r2SCAN meta-GGA run on InGa6AlN8 (P-4m2), neutral In-on-Ga antisite (site 1 of 2), 32-atom cell finished: mean outward shift of the defect site's first shell of neighbours = 0.155 Å, largest shift of a host atom = 0.157 Å
r2SCAN meta-GGA run on BaPd3Ge (Imma, No. 74), point defect v_Ge[0], 30-atom supercell finished: mean outward shift of the defect site's first shell of neighbours = -0.081 Å, largest shift of a host atom = 0.125 Å
r2SCAN meta-GGA run on MgScRhPt (F-43m, No. 216), point defect v_Pt[0], 32-atom supercell finished: mean outward shift of the defect site's first shell of neighbours = -0.048 Å, largest shift of a host atom = 0.088 Å
DFT (PBEsol) run on Ni3Al8 (C2/m, No. 12), point defect v_Ni[0] (next to 12 Al), 33-atom supercell finished: mean outward shift of the defect site's first shell of neighbours = 0.011 Å, largest shift of a host atom = 0.091 Å
r2SCAN meta-GGA run on CaMgAl (C2/m, No. 12), point defect Mg_Al[0], 36-atom supercell finished: mean outward shift of the defect site's first shell of neighbours = 0.047 Å, largest shift of a host atom = 0.051 Å
r2SCAN meta-GGA run on LaZr2Ir2 (I4/mmm, No. 139), point defect La_Zr[0], 25-atom supercell finished: mean outward shift of the defect site's first shell of neighbours = 0.137 Å, largest shift of a host atom = 0.148 Å
r2SCAN meta-GGA run on MgZn5S5Se (P3m1, No. 156), point defect v_S[0] (site 1 of 5), 36-atom supercell finished: mean outward shift of the defect site's first shell of neighbours = -0.104 Å, largest shift of a host atom = 0.738 Å
r2SCAN meta-GGA run on TiMo3Ge7Si (Pm, No. 6), point defect Ti_Mo[0] (site 3 of 3), 24-atom supercell finished: mean outward shift of the defect site's first shell of neighbours = 0.018 Å, largest shift of a host atom = 0.046 Å
r2SCAN meta-GGA run on La6SnBi (P4/mmm, No. 123), point defect Sn_Bi[0], 32-atom supercell finished: mean outward shift of the defect site's first shell of neighbours = -0.036 Å, largest shift of a host atom = 0.055 Å
r2SCAN meta-GGA run on FeCoNi4 (Pmm2, No. 25), point defect Ni_Fe[0], 36-atom supercell finished: mean outward shift of the defect site's first shell of neighbours = -0.011 Å, largest shift of a host atom = 0.030 Å
r2SCAN meta-GGA run on In4Al3P6As (R3m), neutral P-on-In antisite (site 2 of 4), 42-atom cell finished: mean outward shift of the defect site's first shell of neighbours = -0.088 Å, largest shift of a host atom = 0.166 Å
r2SCAN meta-GGA run on Au3Ag (Pmm2), neutral Au-on-Ag antisite, 32-atom cell finished: mean outward shift of the defect site's first shell of neighbours = 0.004 Å, largest shift of a host atom = 0.011 Å
rVV10 run on CaB2N4H16 (C2/m), neutral B-on-N antisite, 69-atom cell finished: mean outward shift of the defect site's first shell of neighbours = -0.023 Å, largest shift of a host atom = 1.466 Å
HSE06 hybrid DFT run on Rb2Li2ZrTe4 (C2), neutral Zr-on-Li antisite (site 2 of 2), 36-atom cell finished: mean outward shift of the defect site's first shell of neighbours = 0.006 Å, largest shift of a host atom = 0.168 Å
r2SCAN meta-GGA run on LaCr2Si2C (P4/mmm, No. 123), point defect Si_Cr[0], 24-atom supercell finished: mean outward shift of the defect site's first shell of neighbours = 0.024 Å, largest shift of a host atom = 0.117 Å
DFT (PBEsol) run on MoNi14Ge (P4/mmm), neutral Ni vacancy (site 4 of 5), 32-atom cell finished: mean outward shift of the defect site's first shell of neighbours = -0.040 Å, largest shift of a host atom = 0.080 Å